First-principles data

MoCoCaSrO6 (I-4)
functional: PBEsol
remark: doubtful: the cell and its end members may not have kept one structure
mixing enthalpy with respect to I4/m Sr2CoMoO6 and I4/m Ca2CoMoO6: 3.864 meV/atom